Calculated properties

Within r²SCAN+rVV10, 5-atom Ru cluster on α-cristobalite SiO2(101) with 4.9 Cl per 100 Å² (minimum-energy piled-up or vertical arrangement) (remark: the heaped form may be barely stable, or a saddle) is found to have a shortest intracluster Ru–Ru distance of 2.24 angstrom, a shortest distance to a surface O atom of 2.36 angstrom, a cluster charge by Bader (QTAIM) partitioning of 0.08 e, a sum of the Hirshfeld spin moments of the cluster atoms of 0.0 μ_B and an E_adh (vs. isolated cluster at its as-adsorbed geometry, positive if bound) of 1.78 eV.